Within HSE06 on r²SCAN geometries, an O atom (bonded to 1 In, 1 Ga and 2 Zn; 2.95 Å from the defect) at an O vacancy (charge +2; the missing O was bonded to 2 In and 1 Zn; nearest metals Zn at 2.1 Å, In at 2.2 Å, In at 2.4 Å, Ga at 3.1 Å and Ga at 3.4 Å) in InGaZnO4 in the amorphous state (remark: such values missed their lab check; a learned potential made the glass) is found to have a C_Q (e²qQ/h) of ¹⁷O of 3.58 MHz.
Within LAK on r²SCAN geometries, an O atom (bonded to 2 In and 2 Ga; 2.69 Å from the defect) at an O vacancy holding two H (charge 0; as two H on metals; the missing O was bonded to 2 Ga and 1 Zn; nearest metals Ga at 1.9 Å, Zn at 1.9 Å, Ga at 2.2 Å, Ga at 2.8 Å and In at 3.6 Å) in amorphous In-Ga-Zn oxide (In:Ga:Zn = 2:1:1) (remark: such values missed their lab check; a learned potential made the glass; includes a lasting rearrangement of the glass; the sign means little, as η is near 1) is found to have a C_Q (e²qQ/h) of ¹⁷O of 1.45 MHz.